First-principles data

Ag6InAl in R-3 by MACE-MPA-0 (machine-learned potential) → lowest ω_opt(Γ) (< 0 if imaginary) -41.52 cm^-1
HfFeB4 in Cmmm by PBEsol → lowest ω_opt(Γ) (< 0 if imaginary) 122.6 cm^-1
Rh8Al in I4/mmm by PET-OMAD-S (machine-learned potential) → lowest ω_opt(Γ) (< 0 if imaginary) 137.9 cm^-1
TaNb2Mo5 in I4/mmm by PET-MAD-S 1.6 (machine-learned potential) → lowest ω_opt(Γ) (< 0 if imaginary) 111.9 cm^-1
YHOSe in P21/m by PBEsol → lowest ω_opt(Γ) (< 0 if imaginary) 92.21 cm^-1
SrWGaO5 in C2/c by PBEsol → lowest ω_opt(Γ) (< 0 if imaginary) 71.75 cm^-1
Ca5Zn4Ge in P4/mmm by PBEsol → lowest ω_opt(Γ) (< 0 if imaginary) 54.40 cm^-1
V2FePt3 in Cmmm by PET-OMat-S (machine-learned potential) (remark: not the ground state) → lowest ω_opt(Γ) (< 0 if imaginary) 77.91 cm^-1
YTi2Ir2 in I4/mmm by PBEsol → lowest ω_opt(Γ) (< 0 if imaginary) 99.32 cm^-1
ScPd7As2 in I4/mmm by PET-OMat-S (machine-learned potential) → lowest ω_opt(Γ) (< 0 if imaginary) 66.57 cm^-1
NbAu4 in I4/m by PBEsol → lowest ω_opt(Γ) (< 0 if imaginary) 82.62 cm^-1
YBiO2I2 in P4mm by rVV10 → lowest ω_opt(Γ) (< 0 if imaginary) 48.13 cm^-1